Calculated properties

compound & symmetry & system & method & remark & result \\
\hline
bare W(110) slab & - & bis(tert-butylimido)bis(dimethylamido)molybdenum adsorbed on a full inhibitor layer of butanal (bound by butanal → C4H7O* + ½ H2; 4.0 per nm²), less one molecule per cell,, surface cell area 1.48 nm² & transition-state theory on r2SCAN+rVV10 & not checked against measurements; with estimated vibrations & activation energy for molecular desorption from the Arrhenius equation at 250 °C 0.98 eV; log10 of the pre-exponential factor for molecular desorption in s⁻¹ at 250 °C 19.7; log10 of the rate coefficient for molecular desorption in s⁻¹ at 150 °C 8.0; log10 of the rate coefficient for molecular desorption in s⁻¹ at 250 °C 10.2; log10 of the rate coefficient for molecular desorption in s⁻¹ at 350 °C 11.7 \\
aqueous [AsO(OH)3] & - & tetrahedral, singlet & B3LYP-D4/C-PCM with no outer waters & - & distance from the most positive H to its bonded O atom 0.976 Å; ZPE 114.4 kJ/mol; coordination number of arsenic 4 \\
a-SiCN:H (39 at.% H, Si$_{36}$N$_{22}$C$_{28}$H$_{54}$) & - & reaction Si-CH3 + CH3OH → Si-OCH3 + CH4 of one molecule with one Si-CH3 bond, single site selected for a low product, r(Si–C) = 1.86 Å, 1 H + 2 N + 1 C on the attacked Si, 3 H + 1 Si on the leaving C, angles to the bond 105°/107°/120° & r2SCAN+rVV10 & not checked against measurements; the glass is a bond-switching model & reactant complex energy with respect to the isolated molecule and the empty glass -0.41 eV \\
beta-Si3N4 & P63/m & N on Si's site, net spin 1 μB at charge -4 and 0 μB at charge -5 & r2SCAN & one charge is never the lowest (negative U); the same atoms are lower as another defect; an unsure charge correction; the carrier moves to other atoms on the way, and a lower barrier may exist; such barriers missed their lab check, and real ones can be far lower & Marcus hole-capture barrier, q = -5 1.63 eV \\